Computed values

amorphous Si3N4 surface with 4.3 NH2 nm⁻² and 4.3 NH nm⁻², reaction [C4H8O]* + Mo(PhEt)2 → [C4H8O]Mo(PhEt)* + PhEt (Mo(PhEt)2 = bis(ethylbenzene)molybdenum) at a full inhibitor layer of butanal (bound by butanal → C4H8O*; 0.9 per nm²), 1.16 nm² supercell, gas pressure 10 Pa; transition-state theory on rev-vdW-DF2//r²SCAN+rVV10 (remark: not checked against measurements; crowded by its periodic images; from a constrained structure, not a true saddle; its edge-sharing tetrahedra may be unusually reactive; one patch of a glass that a learned potential made; the slab has a lower form; with estimated vibrations); log10 of the net rate per site in s⁻¹ at 150 °C, ignoring competing reactions -18.4; log10 of the net rate per site in s⁻¹ at 250 °C, ignoring competing reactions -15.5; log10 of the net rate per site in s⁻¹ at 350 °C, ignoring competing reactions -13.5
α-cristobalite SiO2(101) with a surface Si-H density of 4.9 nm⁻², reaction BuSH → SBu* + H* (by S-H scission, opening one of the surface's Si-O bonds; BuSH = butanethiol), 1.63 nm² supercell, gas pressure 10 Pa; transition-state theory on rev-vdW-DF2//r²SCAN+rVV10 (remark: this method missed its lab check on sticking probabilities; the product can fall back, so it assumes a further step that takes 1 s; with estimated vibrations); log10 of the net rate per site in s⁻¹ at 150 °C, ignoring competing reactions -26.1; log10 of the net rate per site in s⁻¹ at 250 °C, ignoring competing reactions -23.8; log10 of the net rate per site in s⁻¹ at 350 °C, ignoring competing reactions -22.2; log10 of the net rate per site in s⁻¹ at 450 °C, ignoring competing reactions -21.0
clean W(110), reaction Al(iBu)3 → C12H26Al* + H* (by C-H scission; Al(iBu)3 = triisobutylaluminium), 1.48 nm² supercell, gas pressure 10 Pa; transition-state theory on rev-vdW-DF2//r²SCAN+rVV10 (remark: this method missed its lab check on sticking probabilities; with estimated vibrations); log10 of the net rate per site in s⁻¹ at 150 °C, ignoring competing reactions 4.3; log10 of the net rate per site in s⁻¹ at 250 °C, ignoring competing reactions 4.2; log10 of the net rate per site in s⁻¹ at 350 °C, ignoring competing reactions 4.2; log10 of the net rate per site in s⁻¹ at 450 °C, ignoring competing reactions 4.1
clean Ru(0001), reaction AlMe3 → AlMe2* + Me* (AlMe3 = trimethylaluminium) at a full inhibitor layer of (dimethylamino)trimethylsilane (bound by SiMe3(NMe2) → SiC5H14N* + ½ H2; 1.9 per nm²), 1.57 nm² supercell, gas pressure 10 Pa; transition-state theory on optB88-vdW//r²SCAN+rVV10 (remark: not checked against measurements; from a constrained structure, not a true saddle; other bonds change too; the inhibitors move aside, over an unknown barrier; the product can fall back, so it assumes a further step that takes 1 s; the top may be a constrained point on the way into the layer; with estimated vibrations); log10 of the net rate per site in s⁻¹ at 150 °C, ignoring competing reactions 3.3; log10 of the net rate per site in s⁻¹ at 250 °C, ignoring competing reactions 0.0; log10 of the net rate per site in s⁻¹ at 350 °C, ignoring competing reactions -2.3
amorphous Al2O3 surface with an OH density of 7.2 nm⁻², reaction C4H12NSi* + H2O → C4H13NOSi + H* at a full inhibitor layer of bis(dimethylamino)dimethylsilane (bound by SiMe2(NMe2)2 + H* → SiC4H12N* + C2H7N; 1.8 per nm²), 1.11 nm² supercell, gas pressure 10 Pa; transition-state theory on optB88-vdW//r²SCAN+rVV10 (remark: r2SCAN+rVV10 missed its lab check on layers' densities and losses; a higher saddle may lie on the way; one patch of a glass that a learned potential made; the slab has a lower form; with estimated vibrations); log10 of the net rate per site in s⁻¹ at 150 °C, ignoring competing reactions -12.6; log10 of the net rate per site in s⁻¹ at 250 °C, ignoring competing reactions -10.1; log10 of the net rate per site in s⁻¹ at 350 °C, ignoring competing reactions -8.4; log10 of the net rate per site in s⁻¹ at 450 °C, ignoring competing reactions -7.1
amorphous HfO2 surface with an OH density of 6.7 nm⁻², reaction O-[C3H9Si]* + Hf(NEtMe)4 → O-Hf(NEtMe)3* + [C3H9Si]NEtMe (Hf(NEtMe)4 = tetrakis(ethylmethylamido)hafnium) at a full inhibitor layer of (dimethylamino)trimethylsilane (bound by SiMe3(NMe2) + H* → SiC3H9* + C2H7N; 2.5 per nm²), less one molecule per cell,, 1.19 nm² supercell, gas pressure 10 Pa; transition-state theory on rev-vdW-DF2//r²SCAN+rVV10 (remark: not checked against measurements; crowded by its periodic images; one patch of a glass that a learned potential made; other bonds change too; with estimated vibrations); log10 of the net rate per site in s⁻¹ at 150 °C, ignoring competing reactions -14.0; log10 of the net rate per site in s⁻¹ at 250 °C, ignoring competing reactions -12.9; log10 of the net rate per site in s⁻¹ at 350 °C, ignoring competing reactions -12.2